DFT results

Q: What does r2SCAN+U give for Ba3Nb2VO9 in P-3m1?
A: The rms vibrational amplitude of barium in the c direction at 298 K is 0.075 Å, the Ba RMS displacement ⊥ c at 298 K is 0.075 Å, the rms vibrational amplitude of niobium in the c direction at 298 K is 0.053 Å, the Nb RMS displacement ⊥ c at 298 K is 0.054 Å, the rms vibrational amplitude of vanadium in the c direction at 298 K is 0.058 Å and the V RMS displacement ⊥ c at 298 K is 0.057 Å.

Task: estimate the r2SCAN+rVV10 result for Ca2In2S5 in P-3m1.
Answer: rms vibrational amplitude of calcium in the c direction at 298 K 0.111 Å, Ca RMS displacement ⊥ c at 298 K 0.101 Å, rms vibrational amplitude of indium in the c direction at 298 K 0.117 Å, In RMS displacement ⊥ c at 298 K 0.110 Å, rms vibrational amplitude of sulfur in the c direction at 298 K 0.112 Å and S RMS displacement ⊥ c at 298 K 0.108 Å